Calculations on Ti2AuCu (space group P4mm) with DFT (LDA) yield a density of states within about 0.2 eV of the Fermi level of 0.545 states/eV per atom and a mean Fermi velocity of 4.027 10⁵ m/s.
Calculations on monoclinic C5Si7 (space group Cm, no. 8) with DFT-PBEsol yield a density of states within about 0.4 eV of the Fermi level of 0.169 states/eV per atom.
Calculations on hexagonal InHfZrC (space group P-6m2, no. 187) with PET-OMat-S (machine-learned potential) yield a lowest optical phonon at the zone centre (negative if imaginary) of 46.28 cm⁻¹.
With PBE+U, we obtain for tetragonal Mn3La2Li2O10 (space group I4/mmm, no. 139) a net moment of 0.53 μB per atom.